Simulation summary

rev-vdW-DF2 gives the H-transfer step from adsorbed CH2CCCHCHCH to the Rh(211) surface, CH2CCCHCHCH* → CH2CCCHCHC* + H* a d(C–H) at the transition state for the bond being cleaved of 1.55 Å, a ν‡ (magnitude of the imaginary frequency, fixed slab) of 766 cm⁻¹, a Q_ads^TS (Bader, net) of -0.72 e and a ZPE correction to E_a,fwd of -0.15 eV. r2SCAN meta-GGA predicts that a Ga atom (bonded to 4 O; 2.79 Å from the defect) at an O vacancy holding one H (charge -1; as H on metal; the missing O was bonded to 2 In and 1 Zn; nearest metals In at 1.6 Å, In at 1.8 Å, Zn at 2.2 Å, Zn at 2.6 Å and In at 3.4 Å) in low-density amorphous structure of InGaZnO4 at 5.24 grams per cubic centimetre (remark: not checked against measurements; a learned potential made the glass; metals trap two of the electrons, and in HSE06 such forms are almost never as stable as charge +1; without the cell's charged background, about 0.2 eV higher per unit of positive charge; with the core hole its sign may differ) has an initial-state contribution to the Ga 1s binding energy shift from the average over Ga atoms in the defect-free film of -0.27 eV and an initial-state Ga 1s core-level shift (CLS) from the same atom's binding energy in the pristine structure of -0.18 eV. ωB97X-D3(BJ) predicts that gaseous Ge(OH)(OtBu) (name: (tert-butoxo)(hydroxo)germanium) has a zero-point vibrational energy (ZPVE) of 3.814 eV. HSE06-D3(BJ)//r2SCAN+rVV10 gives the reaction Ag* + Cl* + CF3COOH(g) → Ag(CF3COO)* + HCl(g) at a top Ag atom (originally bonded to 4 Cl) on (100) AgCl (simulation cell with a 1.81 nm² cross-section parallel to the surface) (remark: not checked against measurements; the whole slab distorted, so it may not be the real surface) a reaction energy of ligand uptake of 0.87 eV. RPA+rSE@PBEsol//r2SCAN+rVV10 predicts that CO adsorbed on silanol-terminated α-cristobalite SiO2(101), 4.9 single (non-geminal) silanols per nm² (0.61 intact molecules per nm²) (remark: the same calculation in CCSD(T)-corrected RPA+rSE missed its lab check) has a ΔE_ads (negative means binding) of -0.19 eV. CCSD(T)//ωB97X-D3(BJ) predicts that the gas-phase silylation reaction MoOF4 + Si2H6 → MoO(SiH3)F3 + SiH3F (remark: not checked against measurements) has an enthalpy change from reactants to products at 298 K of -43.5 kJ mol⁻¹. r2SCAN ΔSCF on r2SCAN+rVV10 geometries gives a C atom (in C13H17HfO; bonded to 3 H and C; one of 2 alike) of the adsorbed product of the step O-H* + Hf(MeCp)2Me(OMe) → O-Hf(MeCp)2(OMe)* + CH4 on (-111)-oriented monoclinic HfO2 after surface hydroxylation (2.3 × 10¹⁴ terminal and 2.3 × 10¹⁴ bridging OH groups/cm²) (areal coverage of 0.76 per square nanometer) (remark: its lab check passed, but had no case like this; the product may have lower forms) a binding energy E_b of the carbon 1s level with respect to the vacuum level of the surface without adsorbates (calibrated to one measured line) of 290.26 eV. optB88-vdW//rev-vdW-DF2 gives the reaction cyclo[CH2CH2CH2CHCHCH]* → chd* + H* on W(110) (chd: 1,3-cyclohexadiene) (remark: not checked against measurements) a reaction energy at infinite separation of the adsorbed species of -0.46 eV. DD-PBE0 on r2SCAN geometries predicts that an Al atom dissolved interstitially in amorphous MgSiO3 (charge q = 0, average of all cells) (remark: not checked against measurements; a learned potential made the glass; charge or spin leaves the guest in some cells; an electronic state is unsure; may be too low, as a lower state was found) has a migration energy barrier to a distance of 10 Å, referenced to the lowest site of 3.28 eV. r2SCAN-D4//ωB97X-D3(BJ) predicts that the gas-phase ligand-exchange reaction GaF3 + SiH2Cl2 → GaHF2 + SiHCl2F (remark: not checked against measurements) has an enthalpy barrier at 298 K with respect to the free reactants on the singlet potential energy surface of -6.3 kJ mol⁻¹. r2SCAN + T-matrix and Boltzmann transport predicts that Mo_Zn in ZnO (q = +4, defect density 1×10²⁰ cm⁻³, without phonon-carrier scattering) (remark: this method missed its lab check on dopants that give free carriers; the change in the bonds probably reaches beyond the atoms calculated; rough, as a distortion around the defect is nearly unstable) has a mode-averaged phonon scattering rate at 1.5 THz due solely to defect-induced mass disorder of 0.26 ns⁻¹, a mode-averaged phonon scattering rate at 2 THz due solely to defect-induced mass disorder of 1.2 ns⁻¹, a mode-averaged phonon scattering rate at 3 THz due solely to defect-induced mass disorder of 11 ns⁻¹ and a mode-averaged phonon scattering rate at 4 THz due solely to defect-induced mass disorder of 9.2 ns⁻¹. GGA-PBEsol gives Sc_Mo in alpha-MoSi2 (remark: not checked against measurements) a formation energy relative to the unstrained crystal at -1.5% hydrostatic volume strain of 126 meV, a formation energy relative to the unstrained crystal at +1.5% hydrostatic volume strain of -129 meV, a formation energy shift under -2% in-plane biaxial strain on (001) of 113 meV, a formation energy shift under +2% in-plane biaxial strain on (001) of -200 meV, a change in defect formation energy at -1% strain under uniaxial stress along [100] of 12 meV and a change in defect formation energy at +1% strain under uniaxial stress along [100] of -44 meV.